Simulation summary

Q: What does transition-state theory on r2SCAN+rVV10 give for the reaction MoF6 → MoF6* (between the inhibitors) at a full inhibitor layer of butanal (bound by butanal → C4H7O* + ½ H2; 5.6 per nm²) on clean TiN (100) facet (1.78 nm² slab cell, gas phase at 10 Pa) (remark: not checked against measurements; from a constrained structure, not a true saddle; the top may be a constrained point on the way into the layer; with estimated vibrations)?
A: The log10 kr (reverse reaction, kr in s⁻¹) at 400 °C is -7.0 and the log10 of the reaction probability at 400 °C is -0.1.

Task: estimate the transition-state theory on rev-vdW-DF2//r2SCAN+rVV10 result for the reaction MoO2Cl2 → MoO2Cl* + Cl* at a full inhibitor layer of (dimethylamino)trimethylsilane (bound by SiMe3(NMe2) → SiC5H14N* + ½ H2; 2.0 per nm²) on bare W(110) (1.48 nm² cell, gas at 10 Pa) (remark: not checked against measurements; with estimated vibrations).
Answer: log10 kr (reverse reaction, kr in s⁻¹) at 400 °C 11.5 and log10 of the reaction probability at 400 °C 0.0

Q: What does transition-state theory on rev-vdW-DF2//r2SCAN+rVV10 give for the reaction TiCl4 → TiCl4* (between the inhibitors) at a full inhibitor layer of butanethiol (bound by BuSH → C4H9S* + ½ H2; 5.7 per nm²), less one molecule per cell, on clean Ru(0001) (1.57 nm² slab cell, gas phase at 10 Pa) (remark: not checked against measurements; each molecule is taken to wait as the bound ion; from a constrained structure, not a true saddle; the inhibitors move aside, over an unknown barrier; the top may be a constrained point on the way into the layer; with estimated vibrations)?
A: The log10 kr (reverse reaction, kr in s⁻¹) at 250 °C is -4.4 and the log10 of the reaction probability at 250 °C is -5.5.

Q: What does transition-state theory on ωB97M-V//r2SCAN+rVV10 give for the reaction O-H* + Hf(OtBu)4 → O-Hf(OtBu)3* + tBuOH (Hf(OtBu)4 = tetrakis(tert-butoxo)hafnium) at a full inhibitor layer of butylphosphonic acid (bound by BuPO3H2 + OH* → PC4H10O3* + H2O; 3.3 per nm²), less one molecule per cell, on amorphous HfO2 with 6.7 OH per 100 Å² of surface (1.19 nm² slab cell, gas phase at 10 Pa) (remark: not checked against measurements; a surface atom is drawn up, over an unknown barrier; an unconfirmed saddle; one patch of a glass that a learned potential made; with estimated vibrations)?
A: The log10 kr (reverse reaction, kr in s⁻¹) at 250 °C is 11.3 and the log10 of the reaction probability at 250 °C is -4.8.

Task: estimate the transition-state theory on rev-vdW-DF2//r2SCAN+rVV10 result for the reaction [C4H9O3P]H* + MoO2Cl2 → [C4H9O3P]MoOCl2(OH)* at a full inhibitor layer of butylphosphonic acid (bound by BuPO3H2 → PC4H10O3* + ½ H2; 5.9 per nm²) on bare Mo(110) (1.54 nm² cell, gas at 10 Pa) (remark: not checked against measurements; a higher saddle may lie on the way; with estimated vibrations).
Answer: log10 kr (reverse reaction, kr in s⁻¹) at 400 °C -7.7 and log10 of the reaction probability at 400 °C -24.0